Computed values

crystal, system, method, remark, result
otherwise H-saturated Ge(001)(2×1), "reaction SiH2Cl2(g) → SiH2Cl* + Cl* (dissociative adsorption; SiH2Cl goes to the Ge atom and Cl to the Sn atom) at the two atoms of one dimer (bare Ge and bare Sn), lateral cell area of 2.56 nm²", transition-state theory on rev-vdW-DF2//r²SCAN+rVV10, r2SCAN+rVV10 missed its lab check on barriers; a barrierless path may exist, "lg(r/s⁻¹) per free surface site, gas → TS, 1 Torr, 300 °C -2.0; lg(r/s⁻¹) per free surface site, gas → TS, 1 Torr, 400 °C -1.5; lg(r/s⁻¹) per free surface site, gas → TS, 1 Torr, 500 °C -1.1; common logarithm of the rate constant in s⁻¹ for the adsorbed reactant to cross the barrier at 300 °C 6.1; common logarithm of the rate constant in s⁻¹ for the adsorbed reactant to cross the barrier at 400 °C 7.0; common logarithm of the rate constant in s⁻¹ for the adsorbed reactant to cross the barrier at 500 °C 7.6"
H-saturated 4H-SiC(0001), "reaction CH3(g) + H* → CH4(g) (abstraction by a radical) at a surface Si atom, lateral cell area of 0.98 nm²", transition-state theory on ωB97M-V//r²SCAN+rVV10 with a CCSD(T) cluster correction, r2SCAN+rVV10 missed its lab check on barriers, "lg(r/s⁻¹) per free surface site, gas → TS, 1 Torr, 1100 °C 3.6; lg(r/s⁻¹) per free surface site, gas → TS, 1 Torr, 1350 °C 3.8; lg(r/s⁻¹) per free surface site, gas → TS, 1 Torr, 1600 °C 4.0"
otherwise H-covered Si(110), "reaction Si2H6(g) → Si2H5* + H* (dissociative adsorption) at two bonded surface atoms (bare Ge and bare Ge), 1.25 nm² cell", transition-state theory on rev-vdW-DF2//r²SCAN+rVV10, r2SCAN+rVV10 missed its lab check on barriers, "lg(r/s⁻¹) per free surface site, gas → TS, 1 Torr, 400 °C -1.2; lg(r/s⁻¹) per free surface site, gas → TS, 1 Torr, 600 °C -0.4; lg(r/s⁻¹) per free surface site, gas → TS, 1 Torr, 800 °C 0.1; lg(r/s⁻¹) per free surface site, gas → TS, 1 Torr, 1000 °C 0.4; common logarithm of the rate constant in s⁻¹ for the adsorbed reactant to cross the barrier at 400 °C 6.7; common logarithm of the rate constant in s⁻¹ for the adsorbed reactant to cross the barrier at 600 °C 7.9"
"Ge(100)-(2×1), with one H on each dimer atom", "etch step (*Ge)2(*GeH)GeF + H2O(g) → (*Ge)2GeF(OH) + *GeH2 (H2O breaking the Ge-Ge dimer bond), 1.28 nm² cell", transition-state theory on rev-vdW-DF2//r²SCAN+rVV10, r2SCAN+rVV10 missed its lab check on barriers, common logarithm of the rate in s⁻¹ per empty site for crossing the barrier from the gas at 1 Torr and 25 °C -8.7; common logarithm of the rate in s⁻¹ per empty site for crossing the barrier from the gas at 1 Torr and 250 °C -3.9; common logarithm of the rate in s⁻¹ per empty site for crossing the barrier from the gas at 1 Torr and 600 °C -1.3; log10 of the rate constant in s⁻¹ for passage from the adsorbed state through the TS at 25 °C -4.0; log10 of the rate constant in s⁻¹ for passage from the adsorbed state through the TS at 250 °C 2.6; log10 of the rate constant in s⁻¹ for passage from the adsorbed state through the TS at 600 °C 6.1
α-cristobalite SiO2(101) with 4.9 Si-CH3 per nm², "etch step (*O)3Si(CH3) + HF(g) → (*O)3SiF + CH4(g) (HF replacing CH3), 1.63 nm² cell", transition-state theory on ωB97M-V//r²SCAN+rVV10 with a CCSD(T) cluster correction, r2SCAN+rVV10 missed its lab check on barriers, "log10 of the pseudo-first-order rate constant in s⁻¹ per free site, from the gas at 1 Torr and 25 °C -27.6; log10 of the pseudo-first-order rate constant in s⁻¹ per free site, from the gas at 1 Torr and 250 °C -14.7; log10 of the pseudo-first-order rate constant in s⁻¹ per free site, from the gas at 1 Torr and 600 °C -7.8; lg(k/s⁻¹) at 25 °C, reactant already adsorbed -24.0; lg(k/s⁻¹) at 250 °C, reactant already adsorbed -8.6; lg(k/s⁻¹) at 600 °C, reactant already adsorbed -0.5"
Si(111):H with one H per top Si, "etch step (*Si)3SiH + H2(g) → (*Si)2SiH2 + *SiH (H2 breaking the Si-Si back bond), A = 1.15 nm² per surface cell", transition-state theory on ωB97M-V//r²SCAN+rVV10 with a CCSD(T) cluster correction, r2SCAN+rVV10 missed its lab check on barriers, "log10 of the pseudo-first-order rate constant in s⁻¹ per free site, from the gas at 1 Torr and 25 °C -48.2; log10 of the pseudo-first-order rate constant in s⁻¹ per free site, from the gas at 1 Torr and 250 °C -25.7; log10 of the pseudo-first-order rate constant in s⁻¹ per free site, from the gas at 1 Torr and 600 °C -13.7"
bare wurtzite ZnO(10-10), "etch step CH2F2(g) → CH2F (on 1 O and 1 Zn) + F (on 1 Zn) (CH2F2 breaking its C-F bond), 1.34 nm² cell", transition-state theory on r²SCAN+rVV10, not checked against measurements, common logarithm of the rate in s⁻¹ per empty site for crossing the barrier from the gas at 1 Torr and 250 °C -5.9; common logarithm of the rate in s⁻¹ per empty site for crossing the barrier from the gas at 1 Torr and 600 °C -2.5; log10 of the rate constant in s⁻¹ for passage from the adsorbed state through the TS at 25 °C -11.9; log10 of the rate constant in s⁻¹ for passage from the adsorbed state through the TS at 250 °C -1.3; log10 of the rate constant in s⁻¹ for passage from the adsorbed state through the TS at 600 °C 4.4
"monolayer MoS2, with one top S in 16 missing", "etch step CHF3(g) → CHF2 (on 1 S) + F (on 2 Mo) (CHF3 breaking its C-F bond), A = 1.40 nm² per surface cell", transition-state theory on RPBE//r²SCAN+rVV10, not checked against measurements; its electronic state is in doubt, "log10 of the pseudo-first-order rate constant in s⁻¹ per free site, from the gas at 1 Torr and 25 °C -33.3; log10 of the pseudo-first-order rate constant in s⁻¹ per free site, from the gas at 1 Torr and 250 °C -17.8; log10 of the pseudo-first-order rate constant in s⁻¹ per free site, from the gas at 1 Torr and 600 °C -9.3"
bare (0001) surface of α-Al2O3, "etch step CF4(g) → CF2 (on 1 O) + 2 F (each on 1 Al) (CF4 breaking its C-F bond), A = 1.37 nm² per surface cell", transition-state theory on r²SCAN+rVV10, not checked against measurements, "log10 of the pseudo-first-order rate constant in s⁻¹ per free site, from the gas at 1 Torr and 25 °C -19.8; log10 of the pseudo-first-order rate constant in s⁻¹ per free site, from the gas at 1 Torr and 250 °C -10.4; log10 of the pseudo-first-order rate constant in s⁻¹ per free site, from the gas at 1 Torr and 600 °C -5.2; lg(k/s⁻¹) at 25 °C, reactant already adsorbed -16.1; lg(k/s⁻¹) at 250 °C, reactant already adsorbed -3.9; lg(k/s⁻¹) at 600 °C, reactant already adsorbed 2.7"
AlN(10-10) with adsorbed NH2 (one per top Al) and H (one per top N), "reaction N-H* + AlMe2Cl → N-AlMeCl* + CH4 (first ligand exchange), lateral cell area of 0.93 nm²", transition-state theory on RPBE//r²SCAN+rVV10, r2SCAN+rVV10 missed its lab check on barriers, "lg(r/s⁻¹) per free surface site, gas → TS, 1 Torr, 300 °C -6.3; lg(r/s⁻¹) per free surface site, gas → TS, 1 Torr, 400 °C -5.5; common logarithm of the rate constant in s⁻¹ for the adsorbed reactant to cross the barrier at 100 °C -1.0; common logarithm of the rate constant in s⁻¹ for the adsorbed reactant to cross the barrier at 200 °C 1.9; common logarithm of the rate constant in s⁻¹ for the adsorbed reactant to cross the barrier at 300 °C 3.8; common logarithm of the rate constant in s⁻¹ for the adsorbed reactant to cross the barrier at 400 °C 5.1"
β-Si3N4(0001) with 6.0 NH2 and 6.0 NH per nm², "reaction N-W(NtBu)2(NMe2)* + NH3 → N-W(NtBu)2(NH2)* + HNMe2 (co-reactant's ligand exchange; following N-H* + W(NtBu)2(NMe2)2 → N-W(NtBu)2(NMe2)* + HNMe2; the grafted W is bonded to one NH of the surface), 1.50 nm² cell", transition-state theory on ωB97M-V//r²SCAN+rVV10, r2SCAN+rVV10 missed its lab check on barriers, "lg(r/s⁻¹) per free surface site, gas → TS, 1 Torr, 100 °C -10.0; lg(r/s⁻¹) per free surface site, gas → TS, 1 Torr, 200 °C -7.7; lg(r/s⁻¹) per free surface site, gas → TS, 1 Torr, 300 °C -6.1; lg(r/s⁻¹) per free surface site, gas → TS, 1 Torr, 400 °C -5.0; common logarithm of the rate constant in s⁻¹ for the adsorbed reactant to cross the barrier at 100 °C -0.9; common logarithm of the rate constant in s⁻¹ for the adsorbed reactant to cross the barrier at 200 °C 1.9"
"fluorinated monoclinic ZrO2(-111), with 18.0 F per nm²", "ligand transfer F* + SiHCl(CH3)2 → Cl* + SiHF(CH3)2, which hands Cl to a top Zr atom (originally bonded to 5 F and 3 O), 1.33 nm² cell", transition-state theory on RPBE//r²SCAN+rVV10, "r2SCAN+rVV10 missed its lab check on barriers; a lower path may exist; the starting site has a lower form; the surface is metastable, as it has a lower form", "log10 of the pseudo-first-order rate constant in s⁻¹ per free site, from the gas at 1 Torr and 150 °C -25.1; log10 of the pseudo-first-order rate constant in s⁻¹ per free site, from the gas at 1 Torr and 250 °C -20.2; log10 of the pseudo-first-order rate constant in s⁻¹ per free site, from the gas at 1 Torr and 350 °C -16.9"
H-passivated GaN(0001) (2×2) surface with N adatoms, "reaction In(CH3)3(g) + H* → In(CH3)2* + CH4(g) (exchange with a surface group; the molecule's C atom bonds to the surface group's H atom, and the rest of the molecule stays on the surface) at a surface N adatom, lateral cell area of 1.05 nm²", transition-state theory on RPBE//r²SCAN+rVV10, not checked against measurements, "lg(r/s⁻¹) per free surface site, gas → TS, 1 Torr, 700 °C -6.6; lg(r/s⁻¹) per free surface site, gas → TS, 1 Torr, 900 °C -5.2; lg(r/s⁻¹) per free surface site, gas → TS, 1 Torr, 1100 °C -4.2"
bare rutile SnO2(110), "etch step CH3F(g) → CH3 (on 1 O) + F (on 1 Sn) (CH3F breaking its C-F bond), 1.29 nm² cell", transition-state theory on r²SCAN+rVV10, not checked against measurements; sensitive to the slab's thickness, common logarithm of the rate in s⁻¹ per empty site for crossing the barrier from the gas at 1 Torr and 250 °C -3.2; common logarithm of the rate in s⁻¹ per empty site for crossing the barrier from the gas at 1 Torr and 600 °C -0.8; log10 of the rate constant in s⁻¹ for passage from the adsorbed state through the TS at 25 °C -12.4; log10 of the rate constant in s⁻¹ for passage from the adsorbed state through the TS at 250 °C -2.1; log10 of the rate constant in s⁻¹ for passage from the adsorbed state through the TS at 600 °C 3.5
bare amorphous InGaZnO4 surface, "etch step *Zn + *OH + HF(g) → *Zn-F + H2O(g) (HF turning OH into H2O, with its F going to Zn; once the site has reacted with 1 HF), A = 1.16 nm² per surface cell", transition-state theory on r²SCAN+rVV10, not checked against measurements; a barrierless path may exist; one patch of a glass that a learned potential made; the products lie above the transition state; the saddle may be that of another motion, "log10 of the pseudo-first-order rate constant in s⁻¹ per free site, from the gas at 1 Torr and 25 °C 3.9; log10 of the pseudo-first-order rate constant in s⁻¹ per free site, from the gas at 1 Torr and 250 °C 3.2; log10 of the pseudo-first-order rate constant in s⁻¹ per free site, from the gas at 1 Torr and 600 °C 2.9; log10 of the kinetic constant in s⁻¹ for going from an intermediate over the transition state at 25 °C 7.1; log10 of the kinetic constant in s⁻¹ for going from an intermediate over the transition state at 250 °C 9.4; log10 of the kinetic constant in s⁻¹ for going from an intermediate over the transition state at 600 °C 10.7"
"H-precovered Si0.25Ge0.75(001)-(2×1), reaction site excepted", "reaction SiH2Cl2(g) → SiH2Cl* + Cl* (dissociative adsorption) at the two atoms of one dimer (bare Si and bare Si), lateral cell area of 2.51 nm²", transition-state theory on HSE06-D3(BJ)//r²SCAN+rVV10 with a ωB97M-V cluster correction, r2SCAN+rVV10 missed its lab check on barriers; one random arrangement of the alloy, "lg(r/s⁻¹) per free surface site, gas → TS, 1 Torr, 300 °C 4.0; lg(r/s⁻¹) per free surface site, gas → TS, 1 Torr, 400 °C 3.6; lg(r/s⁻¹) per free surface site, gas → TS, 1 Torr, 500 °C 3.3; common logarithm of the rate constant in s⁻¹ for the adsorbed reactant to cross the barrier at 300 °C 10.3; common logarithm of the rate constant in s⁻¹ for the adsorbed reactant to cross the barrier at 400 °C 10.5; common logarithm of the rate constant in s⁻¹ for the adsorbed reactant to cross the barrier at 500 °C 10.6"